Simulation summary

C₆H₈N₂O₂ in P2₁/c, monoclinic was studied in rVV10, where its conduction-band effective mass equals 2.52 m_0.
Within DFT (PBEsol), MgZnSe₂ in P3m1, trigonal is found to have a conduction-band effective mass of 0.13 m_0.
Cd2HgZnS4 in Cm was studied in WC, where its conduction-band effective mass equals 0.11 m_0.
Within DFT-LDA, CaMgGe₂P₄ in I-4, tetragonal (lattice fixed to that of CaMgSi₂P₄) is found to have a conduction-band effective mass of 0.23 m_0.
Within DFT (PBEsol), Nb₄Ir₄Ga₂BiSb in I-4, tetragonal (shear strain of +2.25% between the [110] and [001] directions) (remark: doubtful) is found to have a conduction-band effective mass of 0.24 m_0.
Zn₂SnGeN₄ in Pmn2₁, orthorhombic ((010) biaxial strain, ε = +0.75%) was studied in DFT (PBEsol), where its conduction-band effective mass equals 0.09 m_0.
Hg₃PI₃ in Pm, monoclinic was studied in DFT-LDA, where its conduction-band effective mass equals 0.10 m_0.
KPF₆ (potassium hexafluorophosphate) in R-3, rhombohedral (shear strain of +5.4% between the [0001] and [11-20] directions) was studied in DFT (PBEsol), where its conduction-band effective mass equals 0.62 m_0.
PdS₆Br₂ in P-1, triclinic (+0.5% strain applied along the [001] axis) was studied in rev-vdW-DF2, where its conduction-band effective mass equals 1.08 m_0.
Within DFT (PBEsol), Na₂SnBrI₃ in I4mm, tetragonal (external pressure of 3 GPa) (remark: doubtful: the k-mesh, or the interpolation on it, may be too coarse) is found to have a conduction-band effective mass of 0.10 m_0.
Kr (krypton) in Im-3m, cubic was studied in r2SCAN+D3(BJ), where its conduction-band effective mass equals 0.48 m_0. As measured, Kr (solid, Fm-3m) has an electron mass of 0.5 m_e (from Wannier series of methyl iodide impurity, impurity absorption spectra).
Within vdW-DF-cx, MgLa2GeO6 in R-3 is found to have a conduction-band effective mass of 2.21 m_0.
LiNbFeSn in F-43m, cubic was studied in WC, where its conduction-band effective mass equals 0.37 m_0.
Within r2SCAN meta-GGA, ZnY₂SnN₄ in I-42m, tetragonal is found to have a conduction-band effective mass of 0.23 m_0.
Y₂MnZrS₆ in R3, rhombohedral was studied in DFT (PBEsol), where its conduction-band effective mass equals 1.17 m_0.
Within r2SCAN meta-GGA, GaAl₇P₂As₆ in Pm, monoclinic ((100) biaxial strain, ε = -2%) is found to have a conduction-band effective mass of 0.33 m_0.
Ga₂SiGeO₆ in P31m, trigonal (external pressure of 3 GPa) was studied in r2SCAN meta-GGA, where its conduction-band effective mass equals 0.34 m_0.
Within AM05, Ba₂LaTaO₆ in R-3, rhombohedral (+1.5% strain applied along the [1-100] axis) (remark: doubtful) is found to have a conduction-band effective mass of 0.75 m_0.
Within r2SCAN+D4, perfluoromethane phase II (external pressure of 1 GPa) is found to have a conduction-band effective mass of 0.66 m_0.
Cs2CuAuCl2Br4 in I4/mmm (-1% uniaxial strain along [100]) was studied in TASK (remark: doubtful), where its conduction-band effective mass equals 0.39 m_0.
Within HSE06 hybrid DFT, A-type Y2O3 in P-3m1 (-3.6% uniaxial strain along [1-100], other dimensions held) is found to have a conduction-band effective mass of 0.76 m_0.
Within HSE12s, C₂N₂O₆S₂ in C2/c, monoclinic (external pressure of 6 GPa) is found to have a conduction-band effective mass of 2.65 m_0.
Within r2SCAN meta-GGA, Mg₃Hg₂S₄Te in Imm2, orthorhombic is found to have a conduction-band effective mass of 0.17 m_0.
Within r2SCAN+SOC, AuAlSe₂ in R-3m, rhombohedral (remark: doubtful) is found to have a conduction-band effective mass of 0.31 m_0.
Within DFT-LDA, RbAlS₂ in C2/c, monoclinic (remark: doubtful) is found to have a conduction-band effective mass of 0.30 m_0.
C₁₀H₁₀Br₄N₂Zn in P2₁/c, monoclinic (lattice fixed to that of C₁₀H₁₀Cl₄N₂Zn) was studied in r2SCAN+D3(BJ)-ATM, where its conduction-band effective mass equals 3.48 m_0.
Within WC, SrMgTi₂N₄ in P4mm, tetragonal (remark: doubtful) is found to have a conduction-band effective mass of 0.23 m_0.
Within TPSS, Li₁₄P₂N₆O₃ in P-3, trigonal ((0001) biaxial strain, ε = +1.2%) is found to have a conduction-band effective mass of 0.61 m_0.
Within r2SCAN meta-GGA, YGaN₂ in P3m1, trigonal is found to have a conduction-band effective mass of 0.22 m_0.
cubic perovskite KYbF3 in Pm-3m was studied in r2SCAN meta-GGA, where its conduction-band effective mass equals 0.53 m_0.
cubic perovskite barium metasilicate was studied in GAM, where its conduction-band effective mass equals 0.17 m_0.
Within rVV10, C10H6O2 in P-1 is found to have a conduction-band effective mass of 1.78 m_0.